- Si: the Si(001) surface with 4 Ge added, structure 9c667d: PBEsol energy from the start -2.48 eV